formula & case & method & remark & result \\
\hline
amorphous InGaZnO$_{4}$ with a low mass density of 5.53 g cm⁻³ & O atom (bonded to 1 In, 1 Ga and 1 Zn; 3.59 Å from the defect) at interstitial H (charge -1; as a hydroxyl; nearest metals Ga at 2.4 Å, Zn at 2.5 Å, In at 3.1 Å, Ga at 3.4 Å and Zn at 3.6 Å) & r2SCAN & such values missed their lab check; a learned potential made the glass; metals trap two of the electrons, and in HSE06 such forms are almost never as stable as charge +1; includes a lasting rearrangement of the glass & ¹⁷O quadrupolar coupling constant C_Q 4.42 MHz; η (EFG) 0.08 \\
model SiOCH: methylated a-SiO$_{2}$, 2.8 Si-CH$_{3}$ nm⁻², 1.4 OH nm⁻² & bis(ethylcyclopentadienyl)ruthenium adsorbed on a full inhibitor layer of butanoic acid (bound by nPrCOOH + OH* → C4H7O2* + H2O; 0.7 per nm²), 1.45 nm² cell & rev-vdW-DF2//r2SCAN+rVV10 & not checked against measurements; one patch of a glass that a learned potential made; the slab may have a lower form & ΔE$_{ads}$ for the molecularly adsorbed state (negative = stable) -0.62 eV \\